- wurtzite GaN in P63mc, Fe on Ga's site next to Si on Ga's site, charge +1, spin 5/2, about C1 symmetry: DD-PBE0 on HSE06 geometries total spin population on the Fe atoms 4.07 electrons, total spin population on the Ga atoms 0.11 electrons, total spin population on the N atoms 0.81 electrons, total spin population on the Si atoms 0.01 electrons
- ligand redistribution SiHCl(CH₃)₂(g) + SiH₄(g) → SiH₂ClCH₃(g) + SiH₃CH₃(g): ωB97M-V//ωB97X-D3(BJ) (remark: not checked against measurements) Δ‡H at 298 K (singlet PES, referenced to separated reactants) 271.7 kJ/mol
- amorphous In-Ga-Zn oxide (In:Ga:Zn = 1:3:6), O atom (bonded to 2 Ga and 1 Zn; 3.02 Å from the defect) at interstitial H (charge +1; as a hydroxyl; nearest metals Zn at 2.4 Å, Zn at 2.4 Å, Zn at 2.6 Å, Ga at 2.8 Å and Zn at 2.8 Å): HSE06 on r2SCAN geometries (remark: such values missed their lab check; a learned potential made the glass; includes a lasting rearrangement of the glass) oxygen-17 quadrupolar coupling C_Q 5.82 MHz
- gas-phase reaction Ru(cyclo[CHCHCHCHN])(EtCp) + SiF(OSiH3)3 → Ru(cyclo[CHCHCHCHN])F + Si(OSiH3)3(cyclo[C(CH2CH3)CHCHCHCH]), second reactant: a molecular model of a fluoride; surface modeled: silica: transition-state theory with Eckart tunneling on PBE0-D3(BJ)//ωB97X-D3(BJ) (remark: not checked against measurements; in ωB97M-V at 300 °C it's limited by the products' separation, so only an upper bound) log10 of the high-pressure-limit rate constant (cm³ molecule⁻¹ s⁻¹) at 100 °C -63.3, log10 of the high-pressure-limit rate constant (cm³ molecule⁻¹ s⁻¹) at 200 °C -51.7, log10 of the high-pressure-limit rate constant (cm³ molecule⁻¹ s⁻¹) at 300 °C -44.3, log10 of the high-pressure-limit rate constant (cm³ molecule⁻¹ s⁻¹) at 400 °C -39.5
- sinoite (Si₂N₂O), substitutional copper on the silicon site (Cu_Si), μ_tot(q = -1) = 2 μB, μ_tot(q = -2) = 1 μB: HSE06 hybrid DFT trap level E_t − E_v (-/2-) 2.59 eV, trap depth E_c − E_t (-/2-) 4.01 eV
- the gas-phase ligand exchange AlH(CH3)2 + Si(CH3)3(N(CH3)2) → AlH(N(CH3)2)(CH3) + Si(CH3)4: transition-state theory with Eckart tunneling on ωB97M-V//ωB97X-D3(BJ) (remark: not checked against measurements) log10 of the per-collision reaction probability at 100 °C in the high-pressure limit -16.8, log10 of the per-collision reaction probability at 200 °C in the high-pressure limit -15.0, log10 of the per-collision reaction probability at 300 °C in the high-pressure limit -13.7, log10 of the per-collision reaction probability at 400 °C in the high-pressure limit -12.8
- SrF₂(111), reaction Sr* + F* + HBr(g) → SrBr* + HF(g) at a top Sr atom (originally bonded to 7 F), in-plane supercell area: 1.29 nm2: rev-vdW-DF2//r2SCAN+rVV10 (remark: not checked against measurements) reaction energy for uptake of the ligand -0.19 eV
- α-Al₂O₃, pair made of substitutional germanium on the aluminum site and substitutional hafnium on the aluminum site (Ge_Al–Hf_Al), charge -1, spin 1/2, about C3 symmetry, nucleus: O with 2 Al at 1.78 to 1.79 Å and 1 Hf at 2.00 Å, 2.66 Å from the atom with the most spin, mean of 3 alike: DD-PBE0 on HSE06 geometries ¹⁷O isotropic hyperfine coupling constant -4.33 MHz, electron–nuclear dipolar coupling constant T for ¹⁷O (A∥ = A_iso + 2T) -2.77 MHz, quadrupolar coupling constant χ of oxygen-17 -3.61 MHz, Voronoi spin population of the atom 0.022 electrons
- indium on the silicon site near the interface of a-SiO₂ on a-InGaZnO₄, 5.8 Å into the amorphous SiO2 from interface 2, at a site bonded to 4 O, Fermi level at the VBM of amorphous InGaZnO4, against tetragonal In and Si: HISS (remark: one site in one model; a hybrid's energy for a metal is a doubtful reference; not checked against measurements) formation energy, charge state 0 8.24 eV, formation energy, charge state -1 9.53 eV
- splitting of surface-bound MoF₆ into adsorbed MoF₅ and one fluorine adatom on the silicon-terminated (110) face of Mo₃Si precovered with 7.4 chlorine atoms per square nanometer, periodic surface cell of 1.35 square nanometres: rev-vdW-DF2 (remark: this method missed its lab check on clean surfaces' barriers; the layer rearranges into a higher form than its reference, and a lower one may exist) activation energy from the adsorbed reactant 0.16 eV
- Ge-doped wurtzite Zn₀.₆₇Mg₀.₃₃O with Ge on 4.17% of cation sites and charge-compensating vacancies on 4.17% of cation sites, zero stress, single Zn₂₈Mg₁₆Ge₂O₄₈ SQS, homogeneous polarization switching via the nonpolar h-BN-like phase: HSE06 on r2SCAN+rVV10 geometries (remark: not checked against measurements) polarization reversal barrier 40.8 meV per formula unit
- system of one S atom and a single unsupported 1H-MoS₂ sheet without defects, translocation transition state: HSE06-D3(BJ) on r2SCAN+rVV10 geometries (remark: bonds of the sheet break open; the guest pulls one of the sheet's atoms from its place; changing places with one of the sheet's atoms may be far easier) calculated E_LUMO − E_HOMO at Γ (81 sheet atoms per periodic cell) 1.30 eV
- F/NH-terminated β-Si₃N₄(0001) (6.0 F/nm², 6.0 NH/nm²), etch step (*N)2SiF2 + CH3F(g) → (*N)SiF3 + *N(CH3) (CH3F breaking the Si-N back bond; once the site has reacted with 1 HF; the site also has a dative bond to *NH2), lateral cell size: 1.50 nm²: r2SCAN+rVV10 (remark: not checked against measurements) adsorption energy ΔE_ads of the unreacted species (more negative = more strongly bound) -0.30 eV, energy of the product state with respect to the non-interacting reactants 0.15 eV
- monoclinic ZrO₂ in P2₁/c, no. 14, substitutional arsenic on the oxygen site (As_O), 3-coordinate O site, mean O–Zr bond length 2.09 Å, spin-only moments 0 μB (charge +1) and 1 μB (charge 0), charge +1 in a higher-lying local minimum: DD-r2SCAN (remark: it has rearranged away from the named sites; a lower electronic state was found; one charge is never the lowest (negative U); the host also self-traps holes; such values missed their lab check) classical (Franck-Condon) emission energy for radiative hole capture at charge 0 2.16 eV, vertical photoionisation energy for hole release from charge state +1 5.59 eV
- organosilica glass (SiCOH) with Si:CH3 = 3:1 (model composition Si₃₀C₁₀O₅₅H₃₀), reaction Si-O + CH3OH → Si-OCH3 + H-O of one molecule with one Si-O bond, attack at the Si of one SiO4 unit, 1.62 Å bond taken as typical, leaving O shared by 2 Si with a bridging angle of 136°: r2SCAN+rVV10 (remark: not checked against measurements; the glass is a bond-switching model) pre-reactive complex energy relative to the separated reactants (free molecule and empty glass) -0.06 eV
- gaseous Fe(CO)4(CNMe), name: tetracarbonyl(methyl isocyanide)iron: binary-encounter-Bethe (BEB) theory on G0W0 levels//ωB97X-D3(BJ) (remark: not checked against measurements) total electron-impact ionization cross section at 8 eV 0.0941 Å², total electron-impact ionization cross section at 10 eV 0.645 Å², total electron-impact ionization cross section at 12 eV 1.26 Å², total electron-impact ionization cross section at 15 eV 2.40 Å², total electron-impact ionization cross section at 20 eV 6.41 Å², total electron-impact ionization cross section at 30 eV 13.4 Å²
- bixbyite In2O3 in Ia-3, Si on In's site next to interstitial O, charge -1, C1 symmetry, local vibrational mode: the 2nd highest of 6 found about its light atoms, mainly a stretch of O-Si: RPBE at r2SCAN's lattice (remark: its lab check passed, but had no case like this; further local modes may be missing) ω_harm 897 1/cm
- product complex of the gas-phase protolysis InCp + HI → InI + CpH, S = 0: ωB97X-D3(BJ) distance between the H and C atoms that become bonded in the reaction 1.10 Å, Mayer bond order (MBO) of the H–C bond created during the reaction 0.92
- a-InGaZnO (In:Ga:Zn = 1:2:1), O atom (bonded to 2 In and 1 Ga at 1.83 to 2.18 Å), pristine, quenched model 5: r2SCAN with semicore states (remark: such values missed their lab check; a learned potential made the glass) oxygen-17 quadrupolar coupling C_Q 4.61 MHz
- OsSi in Pm-3m, free-standing 0.94 nm diameter [111] nanowire, 28 atoms per repeat, as Os14Si14: PBEsol on rescaled r2SCAN geometries N(E_F) 0.890 states/(eV atom)
- hydroxylated m-HfO₂(1̄11) (2.3 terminal OH and 2.3 μ-OH per nm²), band of the C-C stretch of CH bonded to two C and Ru (mixed with the bend of CH bonded to two C and Ru; 3 modes per cell) at the reacting site after the step O-H* + Ru(EtCp)(dmpd) → O-Ru(EtCp)* + Hdmpd (dmpd = 2,4-dimethylpentadienyl), slab model with a cell area of 1.3 nm²: r2SCAN+rVV10 (remark: such values missed their lab check in r2SCAN+rVV10; the product may have lower forms) lowest harmonic frequency in the band 1374 1/cm, ω_harm (highest mode of the band) 1409 1/cm
- gas-phase dissociative ionization e⁻ + AsMe2(NiPr2) → AsMe(NiPr2) + CH3⁺ + 2 e⁻: B2GP-PLYP-D3(BJ)//ωB97X-D3(BJ) (remark: not checked against measurements) thermochemical reaction threshold ΔE(0 K) 12.32 eV
- the product complex of the gas-phase ligand exchange TiHCpCl2 + SiH4 → TiH2CpCl + SiH3Cl, singlet: ωB97X-D3(BJ) ΔS(298 K, 1 bar) relative to separated reactants -149.9 J/(mol K), Ti–Si bond length (additional bond between the reactants) 2.66 Å, Mayer bond order (MBO) of the additional Ti–Si bond linking the reactants 0.48, Ti–H bond length (additional bond between the reactants) 1.76 Å, Mayer bond order (MBO) of the additional Ti–H bond linking the reactants 0.41, sum of Hirshfeld charges on the atoms of the first reactant -0.03 e
- Ni interstitial in a-SiOCN with 11% H, q = -1, midgap Fermi level, mean over the most stable site in each supercell: r2SCAN+rVV10 on r2SCAN geometries (remark: not checked against measurements; the glass is a bond-switching model) solution energy relative to bulk Ni 2.58 eV, solution energy relative to a free Ni atom -2.27 eV